Simulation summary

At the PET-OMAD-S (machine-learned potential) level, a (10-10) slab of wurtzite AlN (film thickness 10.8 Å) shows an E_surf of 2.3 J/m².
Experimentally, bulk AlSb (zincblende, F-43m) has a smallest direct gap of 2.22 eV (298 K, electroreflectance). According to RPBE+D3, a (110) slab of zinc blende AlSb (film thickness 13.1 Å) has a calculated smallest direct gap of 1.332 eV.
At the r²SCAN level, a (11-20) slab of AlBNSb (P3m1, No. 156) (film thickness 5.1 Å) shows an electron affinity χ of 4.3 eV.
At the GGA-PBEsol level, the (100) surface of TiNbO4 (I-4m2) (7.8 Å film) (remark: doubtful) shows an average DOS within approximately ±0.2 eV of the Fermi level of 0.291 states/eV per atom.
At the SevenNet-l3i5 (machine-learned potential) level, a neutral Al vacancy (site 1 of 4) in InGaAl4N6 (Cm) (24-atom cell, from the pure elements) shows a formation energy E_f of 9.5 eV.
Experimentally, Yb (Fm-3m) has a band gap of 0 eV (a metal, no gap). According to HSE, fcc Yb (Fm-3m) (remark: doubtful: the step to a band edge, which was taken from another method's bands, may not hold here; 4f levels left out) has a calculated E_g of 0.0 eV.
According to DFT-LDA, a (010) slab of GeSiO4 (Cmmm, No. 65) (film thickness 6.2 Å) has an ionisation energy of 8.3 eV.
At the r²SCAN level, a (11-20) slab of MgHgZn2O4 (P3m1, No. 156) (film thickness 8.4 Å) shows a calculated E_g of 1.0 eV.
At the optB88-vdW level, TaNbAl6 (P4/mmm, No. 123) shows an average DOS within approximately ±0.4 eV of the Fermi level of 0.158 states/eV per atom.
According to GGA-PBE, Au3Bi (Pmmn, No. 59) (remark: doubtful: it includes the strain energy of another functional's geometry) has a ΔH_f of 0.0 eV atom⁻¹.
According to BLYP, a (001) slab of S-phase MgCuAl2 (film thickness 14.1 Å) (remark: doubtful: it includes the strain energy of another functional's geometry) has an E_surf of 1.0 J/m².
According to GGA-PBEsol, a neutral C vacancy (next to 5 Nb and 1 Ti) in TiTaNb2C4 (P4mm) (32-atom cell, from the pure elements) has a formation energy E_f of 0.5 eV.